First-principles data

Crystal, Symmetry, System, Method, Calculated band gap [eV]
RuInSn, "P4/mbm, tetragonal", -, BEEF-vdW, 0.0
BaCaLa, P4/nmm, "(100) surface, 5.9 Å film", HSE06, 0.0
Ca₂MnI₆, "P3̄1m, trigonal", "atomically thin sheet, 1L", SOGGA, 2.0
ordered InP₀.₅As₀.₅, "Pmn2₁, orthorhombic", "(100) surface plane, film thickness 10.6 Å", PBEsol, 0.9